{"compound": "ordered In0.5Ga0.5Sb", "space_group": "P3m1", "system": "under biaxial strain of -1% in the (0001) plane", "method": "PBEsol", "energy relative to the unstrained cell [meV/atom]": 2.425, "mean in-plane stress, positive in tension [GPa]": -1.062}
{"compound": "ordered Zr0.25Ti0.75O2", "space_group": "P-4m2", "system": "uniaxial strain ∥ [001]: +1.5%", "method": "PBE", "energy relative to the unstrained cell [meV/atom]": 0.959, "uniaxial stress, positive in tension [GPa]": 1.708}
{"compound": "hafnium zirconium titanium oxide (HfZrTi2O8)", "space_group": "Pm", "system": "under biaxial strain of +1% in the (001) plane", "method": "PBE", "energy relative to the unstrained cell [meV/atom]": 1.967, "mean in-plane stress, positive in tension [GPa]": 2.868}
{"compound": "titanium hafnium oxide (Ti2HfO5)", "space_group": "Cm", "system": "under biaxial strain of -1.2% in the (001) plane", "method": "PBE", "remark": "doubtful: it includes the strain energy of another functional's geometry", "energy relative to the unstrained cell [meV/atom]": 11.14}
{"compound": "Ge2Si", "space_group": "I-4m2", "system": "+2% biaxial strain in the (001) plane, other dimensions held", "method": "MACE-MPA-0 (machine-learned potential)", "energy relative to the unstrained cell [meV/atom]": 9.044, "mean in-plane stress, positive in tension [GPa]": 3.100}
{"compound": "CuMnP", "space_group": "P4/nmm", "system": "-2.4% uniaxial strain along [100]", "method": "MACE-MPA-0 (machine-learned potential)", "energy relative to the unstrained cell [meV/atom]": 1.038, "uniaxial stress, positive in tension [GPa]": -1.147}
{"compound": "Nb2CO", "space_group": "R-3m", "system": "ε = +2% along [1-100], all other strain components zero", "method": "SevenNet-l3i5 (machine-learned potential)", "energy relative to the unstrained cell [meV/atom]": 3.130, "uniaxial stress, positive in tension [GPa]": 4.058}
{"compound": "In3P2As", "space_group": "P3m1", "system": "under biaxial strain of +0.75% in the (0001) plane", "method": "SCAN", "energy relative to the unstrained cell [meV/atom]": 1.040, "mean in-plane stress, positive in tension [GPa]": 1.127}